Calculated properties

- TiAl3-type Pd3In (space group I4/mmm), Lu substituting for Pd (site 1 of 2), 16.7% Lu: MS-PBEl DOS near EF (about ±0.4 eV) 0.390 states/eV per atom
- L12 NbRu3 (space group Pm-3m): OFR2 DOS near EF (about ±0.4 eV) 1.112 states/eV per atom
- CaPd4In2Sn (space group R-3m, no. 166): r2SCAN+D3(BJ)-ATM DOS near EF (about ±0.4 eV) 0.320 states/eV per atom
- MgLa2Pt3Sn4 (space group C222, no. 21), Ga substituting for Sn (site 3 of 3), site fraction 1/12: HSE06 DOS near EF (about ±0.4 eV) 0.346 states/eV per atom
- BaMgCu (space group P4/nmm), neutral Cu vacancy, 24-atom cell: WC (remark: doubtful: it relaxed to a cell whose proportions differ from the given one's by over 8%) DOS near EF (about ±0.4 eV) 0.727 states/eV per atom
- Ta3NbMoS10 (space group R3m, no. 160), neutral S monovacancy (site 4 of 10), periodic cell with 45 atoms: LDA DOS near EF (about ±0.4 eV) 0.513 states/eV per atom
- SnSi5 (space group Cmc21, no. 36), neutral Sn monovacancy, periodic cell with 36 atoms: r²SCAN DOS near EF (about ±0.4 eV) 0.156 states/eV per atom
- Sc2Pd3Al (space group P-3m1, no. 164): PBEsol DOS near EF (about ±0.4 eV) 0.566 states/eV per atom, VRH shear modulus G 38.39 GPa, Young's modulus E in the Hill approximation 105.3 GPa, stiffness matrix element C11 199.8 GPa, stiffness matrix element C12 108.0 GPa, stiffness matrix element C13 101.0 GPa
- Ni3InSnS2 (space group R-3m, no. 166), Zn substituting for In, site fraction 1/4: r²SCAN DOS near EF (about ±0.4 eV) 0.433 states/eV per atom
- TiTaGe (space group P31m, no. 157), neutral Ge monovacancy (9-fold site), periodic cell with 27 atoms: HSE06 DOS near EF (about ±0.4 eV) 0.415 states/eV per atom
- Sc3RhPt3 (space group R-3, no. 148), Au substituting for Rh (14-fold site), site fraction 1/4: HSE06 DOS near EF (about ±0.4 eV) 0.391 states/eV per atom
- Ti2Ga (space group I4/mmm, no. 139): HSE06 DOS near EF (about ±0.4 eV) 0.422 states/eV per atom
- CoCu3Al6 (space group P3m1), Zn substituting for Al (site 6 of 6), 1 in 18: WC DOS near EF (about ±0.4 eV) 0.210 states/eV per atom
- Au5Ag4In2 (space group Pbam): EV93 DOS near EF (about ±0.4 eV) 0.286 states/eV per atom
- HfSn3S7Te (space group P3m1, no. 156): optB86b-vdW DOS near EF (about ±0.4 eV) 0.166 states/eV per atom
- MgRh2Al (space group P4/mmm, no. 123), In substituting for Mg, site fraction 1/8: LDA DOS near EF (about ±0.4 eV) 0.294 states/eV per atom
- Y8GaSb3Te4 (space group R-3m, no. 166), neutral Te monovacancy (site 2 of 2), periodic cell with 32 atoms: LDA DOS near EF (about ±0.4 eV) 0.387 states/eV per atom
- CaPtSi (space group P21/c): PBEsol DOS near EF (about ±0.4 eV) 0.295 states/eV per atom
- 6H-BaFeO3 (space group P63/mmc), Co substituting for Fe (site 2 of 2), 1 in 6: r²SCAN DOS near EF (about ±0.4 eV) 0.167 states/eV per atom, spin polarization ratio near the Fermi energy -75.98 %, total magnetic moment per cell 19 μB, maximum atom-resolved spin moment 3.810 μB
- NiAs-type AlAs (space group P63/mmc), Re substituting for Al, 1 in 36: PBEsol (remark: doubtful) DOS near EF (about ±0.4 eV) 0.289 states/eV per atom
- PdNi7Ge2Si6 (space group Pm, no. 6), neutral Ni monovacancy (next to 2 Ni, 2 Pd and 6 Si), periodic cell with 32 atoms: HSE06 DOS near EF (about ±0.4 eV) 0.229 states/eV per atom
- MgYCu (space group P-62m): HSEsol DOS near EF (about ±0.4 eV) 0.688 states/eV per atom
- D03 Cu3Al, Li substituting for Cu (next to 4 Al and 4 Cu), dopant: Li, 8.33%: r²SCAN (remark: doubtful) DOS near EF (about ±0.4 eV) 0.285 states/eV per atom
- Ca2Ag6Zn (space group P-3m1): PBEsol DOS near EF (about ±0.4 eV) 0.376 states/eV per atom